Computed values

formula, space group, case, method, calculated E_gap [eV]
HfZr3O8, P-4m2, +3% biaxial strain in the (001) plane, HSE06@PBE, 5.55
Cu₂CdSnO₄, P3̄m1, under biaxial strain of +1.2% in the (0001) plane, GGA-PBEsol, 0.00
ZrNb₃Si₂Ge₂, Pmm2, under biaxial strain of -0.8% in the (001) plane, GGA-PBEsol, 0.00
YZn₃PAs₂, P6̄m2, -, HSE06@PBE, 1.38